Calculated properties

## Ir$_5$CuAl$_4$ (P4/mmm), ε$_{biax}$ = -1.5% in the (001) plane, all other strains zero
rMS-RPBEl results
theoretical bandgap energy: 0.00 eV

## Mn$_7$NiN$_2$ (P4/mmm)
HSE06 results
remark: doubtful
theoretical bandgap energy: 0.00 eV

## SnC$_2$O$_4$ (stannous oxalate) (C2/c)
HSE06 results
theoretical bandgap energy: 3.73 eV

## MnFe$_3$Pt (I4mm)
LDA (VWN) results
theoretical bandgap energy: 0.00 eV

## MgB$_2$GeO$_6$ (R$\bar{3}$)
DD-r²SCANH results
theoretical bandgap energy: 8.45 eV

## ordered Cd$_{0.2}$Hg$_{0.4}$Zn$_{0.4}$S (R3m), at 2 GPa
HSE06 results
theoretical bandgap energy: 1.31 eV

## AgGa$_2$PSe$_2$ (I$\bar{4}$m2)
HSE06 results
theoretical bandgap energy: 1.33 eV

## KHg$_4$Bi$_3$ (P4/mmm), ε$_{biax}$ = -4.5% in the (001) plane
HSE06 results
theoretical bandgap energy: 0.00 eV

## Cd$_2$HgSe$_3$ (Imm2)
GW (G₀W₀@HSE06) results
theoretical bandgap energy: 1.05 eV

## Tl4CdHgSi2Se8 (P-42m), on the lattice of Tl4CdHgSi2Te8
PBEsol results
theoretical bandgap energy: 0.93 eV

## YGa$_3$ (Pm$\bar{3}$m)
LDA results
theoretical bandgap energy: 0.00 eV

## Cu$_2$SnSeS$_2$ (Cc)
HSE06 results
theoretical bandgap energy: 0.57 eV

## PdPtTi2 (Pm), on the lattice of NiPdTi2
vdW-DF-cx results
theoretical bandgap energy: 0.00 eV

## CrB2 (R-3m), +1.2% biaxial strain in the (10-10) plane
HSE06 results
theoretical bandgap energy: 0.00 eV
measured: unstrained CrB2 (P6/mmm): band gap = 0 eV (a metal, no gap)

## YCu$_2$Sn$_2$ (P4/nmm), ε$_{biax}$ = -2% in the (001) plane
HSE06 results
theoretical bandgap energy: 0.00 eV

## CuAlSeTe (R3m)
PBEsol results
theoretical bandgap energy: 0.00 eV